Within r²SCAN, interstitial O near the interface of amorphous Al2O3 on amorphous InGa3Zn2O8 (3.6 Å into the amorphous Al2O3 from interface 1, bonded to 1 Al + 1 O at charge +1, bonded to 4 Al at charge -2) (remark: one site in one model; one charge is only metastable; the glass itself may hold the carrier; the same calculation in HSE06 missed its lab check) is found to have a transition level above valence band of amorphous InGa3Zn2O8 (+1/0) of 0.09 eV.
Within TASK, N on O's site near the interface of amorphous HfO2 on amorphous InGa3Zn2O8 (0.1 Å into the amorphous InGa3Zn2O8 from interface 1, at a site bonded to 2 Hf + 1 In) (remark: one site in one model; includes a wider rearrangement of the stack; not converged with the cell's size; the same calculation in HSE06 missed its lab check) is found to have a transition level above valence band of amorphous InGa3Zn2O8 (+5/+4) of 1.33 eV.